DFT results

With r2SCAN with HSE06's shift, we obtain for amorphous Ge40As10Te43S7 (remark: a learned potential made the glass) a n at 1550 nm of 4.129. With r2SCAN with HSE06's shift, we obtain for amorphous As31S41Se28 (remark: a learned potential made the glass) a n at 1550 nm of 2.561. Calculations on non-crystalline Ga–Ge–Sb–Se (8 at.% Ga, 22 at.% Ge, 16 at.% Sb and 54 at.% Se) with r2SCAN with HSE06's shift (remark: a learned potential made the glass) yield a n at 1550 nm of 3.231. Calculations on non-crystalline As–Sb–Se (31 at.% As, 29 at.% Sb and 40 at.% Se) with r2SCAN with HSE06's shift (remark: a learned potential made the glass) yield a n at 1550 nm of 3.587. Calculations on non-crystalline Ga–As–S (18 at.% Ga, 22 at.% As and 60 at.% S) with r2SCAN with HSE06's shift (remark: a learned potential made the glass) yield a n at 1550 nm of 2.391. With r2SCAN with HSE06's shift, we obtain for non-crystalline Ge–Si–Se (12 at.% Ge, 50 at.% Si and 38 at.% Se) (remark: a learned potential made the glass) a n at 1550 nm of 3.008. Calculations on non-crystalline In–As–Se (7 at.% In, 23 at.% As and 70 at.% Se) with r2SCAN with HSE06's shift (remark: a learned potential made the glass) yield a n at 1550 nm of 2.815. With r2SCAN with HSE06's shift, we obtain for non-crystalline Ge–As–Se (11 at.% Ge, 23 at.% As and 66 at.% Se) (remark: a learned potential made the glass) a n at 1550 nm of 2.685.